Computed values

Task: estimate the rSCAN result for Cs<sub>2</sub>SnI<sub>4</sub>Cl<sub>2</sub> [I4/mmm, No. 139] (remark: doubtful: it includes the strain energy of another functional's geometry).
Answer: enthalpy of mixing ΔH<sub>mix</sub> from the Fm-3m end members Cs<sub>2</sub>SnI<sub>6</sub> and Cs<sub>2</sub>SnCl<sub>6</sub> 21.76 meV atom⁻¹